Formula & Symmetry & Theory & POP share of the total electron scattering rate at 600 K (pure crystal) [%] & n-type power factor anisotropy at 600 K (AMSET, best-axis peak over worst-axis value at the same doping) & AMSET-calculated best-axis power factor (PF) at 600 K, maximized over electron concentration [μW/(cm K²)] & Electrical conductivity σ calculated with AMSET for 10¹⁹ cm⁻³ electron doping at 600 K [S/cm] & Electron mobility at n = 10¹⁹ cm⁻³ and 600 K (AMSET) [cm2/V·s] \\
\hline
ordered Cd$_{0.8}$Zn$_{0.2}$Se & R3m & AMSET without the carriers' screening of phonons (r2SCAN's bands fitted to HSE06's, with spin-orbit coupling) & 97 & 1.0 & 4.0 & 194 & 121 \\